We ran harmonic transition-state theory on r²SCAN+rVV10//rev-vdW-DF2 on the step in which adsorbed CHCHCHC and adsorbed O react to give adsorbed CCHCHC and adsorbed OH on Ni(111) (remark: the same calculation in rev-vdW-DF2 missed its lab check on barriers) and found that its log10 of the forward rate constant in s⁻¹ (200 °C, per site at unit coverages) is -0.8, its log10 of the forward rate constant in s⁻¹ (300 °C, per site at unit coverages) is 1.8, its log10 of the forward rate constant in s⁻¹ (400 °C, per site at unit coverages) is 3.6 and its log10 of the backward rate constant in s⁻¹ (300 °C, per site at unit coverages) is 1.7.
We ran r²SCAN on a Ga atom (bonded to 4 O; 3.74 Å from the defect) at interstitial H (charge +1; as a hydroxyl; nearest metals Ga at 2.4 Å, Ga at 2.5 Å, Ga at 2.7 Å, Ga at 3.1 Å and Ga at 3.3 Å) in amorphous Ga2O3 (remark: such values missed their lab check; a learned potential made the glass; includes a lasting rearrangement of the glass; the sign means little, as η is near 1) and found that its quadrupole coupling C_Q of ⁷¹Ga is 20.4 MHz and its field-gradient asymmetry η is 0.92.
When the decomposition of adsorbed CH2NH to adsorbed CH2N and adsorbed H on the nitrogen-terminated (10-11) face of ε-TaN is calculated with optB88-vdW//rev-vdW-DF2 (remark: the same calculation in rev-vdW-DF2 missed its lab check), the activation barrier from the adsorbed reactant is 1.55 eV and the energy of the transition state relative to the gas-phase reactant is -1.77 eV.
When interstitial Sc in diamond cubic Si in Fd-3m (charge 0, spin 3/2, about Td symmetry, nucleus: Si with 4 Si at 2.35 to 2.36 Å, 8.06 Å from the atom with the most spin, mean of 24 alike) is calculated with HSE06 (remark: the ground state is unsure; sensitive to the k-mesh), the net spin on the atom (in its Voronoi cell) is 0.006 electrons and the net s spin on the atom (in its PAW sphere) is 0.001 electrons.
When the gas-phase electron-impact dissociative ionization Rh(CO)(PH3) + e⁻ → PH3⁺ + Rh(CO) + 2e⁻ is calculated with B2GP-PLYP-D3(BJ)//ωB97X-D3(BJ) (remark: not checked against measurements), the thermochemical threshold energy at 0 K is 11.21 eV.
We ran scalar-relativistic MP2 on an isolated neutral Be–O atom pair (lowest electronic state found, relative to the separate atoms) (remark: not checked against measurements; less sure, as one determinant describes the pair poorly) and found that its interaction energy (0.07 Å apart) is 4336.9 eV, its interaction energy (0.1 Å apart) is 2628.0 eV and its interaction energy (0.125 Å apart) is 1871.8 eV.
We ran ωB97M-V//ωB97X-D3(BJ) on gaseous WF2(OH)⁻ (triplet, anion of: difluoro(hydroxo)tungsten) (remark: the singlet is spin-contaminated, so the true gap is probably about twice this) and found that its electronic energy of the singlet relative to the triplet is 0.36 eV.
When a vanadium substitutional on indium in bixbyite indium oxide (on the In site with 6 O neighbours at a mean 2.19 Å, net spin 1 μB at charge +1 and 2 μB at charge 0) is calculated with DD-r²SCAN + one-dimensional multiphonon theory with HSE06 coupling (remark: the carrier changes its orbital on the way; the host also self-traps holes; from an extrapolated curve; other routes probably dominate; such values missed their lab check badly, and real capture can be far faster), the direct multiphonon capture cross-section at 300 K (hole capture at charge 0) is 2.9e-21 cm².